DFT results

Q: What does r²SCAN give for CeAl4 intermetallic (I4/mmm, No. 139)?
A: The electronic density of states near the Fermi level (within about 0.2 eV) is 1.360 states/eV per atom, the near-E_F spin polarization is 58.14 % and the largest single-site spin moment (m_max) is 0.735 μ_B.

Task: estimate the r²SCAN result for WRu intermetallic (P-6m2, No. 187).
Answer: electronic density of states near the Fermi level (within about 0.2 eV) 0.754 states/eV per atom and average Fermi velocity 5.313 10⁵ m/s

Task: estimate the r²SCAN result for Nb2Se3 (P21/m) (-0.5% biaxial strain in the (001) plane).
Answer: electronic density of states near the Fermi level (within about 0.2 eV) 0.462 states/eV per atom, strain energy 0.580 meV/atom and direction-averaged in-plane stress σ_ip (positive for tension) -0.633 GPa

Task: estimate the SCAN result for NiSbTe4 (P2/m, No. 10) (+0.8% biaxial strain parallel to (010)).
Answer: electronic density of states near the Fermi level (within about 0.2 eV) 0.567 states/eV per atom